Task: estimate the GGA-PBEsol result for NiBa3O4 (R-3c, rhombohedral) (-1.2% uniaxial deformation along [11-20]).
Answer: lowest optical phonon at the zone centre (negative if imaginary) 57.68 cm⁻¹

Q: What does mBEEF give for InZn2Pt (I-4m2, tetragonal)?
A: The volume is 15.8 Å³/atom.

Task: estimate the HSE12s result for Ru2LaSi2N (I4/mmm, tetragonal) (-3% uniaxial deformation along [110]).
Answer: density of states within about 0.2 eV of the Fermi level 0.173 states/eV per atom, energy relative to the unstrained cell 10.37 meV/atom and uniaxial stress, positive in tension -7.053 GPa

Task: estimate the r2SCAN+rVV10 result for Ni2SiO4 (Fd-3m, cubic) (under biaxial strain of +1.6% in the (110) plane, other dimensions fixed).
Answer: net moment 0.57 μB/atom

Q: What does r²SCAN give for ZnCdMg2O4 (R3m, rhombohedral)?
A: The hole mass (harmonic mean over directions) is 1.171 m_e.

Q: What does TASK give for CaSiPAs (I212121) (remark: doubtful)?
A: The mean electron mass is 0.56 m_e.

Task: estimate the r2SCAN+rVV10+SOC result for MnPd2O6 (P-31m).
Answer: calculated band gap 1.13 eV

Q: What does r2SCAN+SOC give for AlLa2Si2 (Immm, orthorhombic)?
A: The density of states within about 0.2 eV of the Fermi level is 0.665 states/eV per atom.